Calculated properties

formula  symmetry  case  theory  remark  result
Au3CuSn2Sb2  P2/m  1 + 1 superlattice  GGA-PBEsol  -  calculated band gap 0.00 eV
AgGaSTe  P3m1  -  PET-OMat-S (machine-learned potential)  -  volume 22.0 Å³ per atom
SnTa3  Pm-3n  -  PW91  doubtful  density of states within about 0.4 eV of the Fermi level 0.916 states/eV per atom
GaSe  -  sheet, two layers, turned 180°, Se over a hollow  PBE+D3(BJ)  -  calculated band gap 1.46 eV
LiAlS2  P3m1  -  SevenNet-l3i5 (machine-learned potential)  -  volume 20.4 Å³ per atom
Te2W  -  isolated sheet, bilayer, 180° twist, Te above a hollow site  GGA-PBEsol  -  calculated band gap 1.10 eV
CsSe3Ta  P63mc  -  r²SCAN  -  volume 31.7 Å³ per atom
TiCoPtAl  Pmmm  -  LDA  doubtful: it includes the strain energy of another functional's geometry  energy of formation -0.69 eV per atom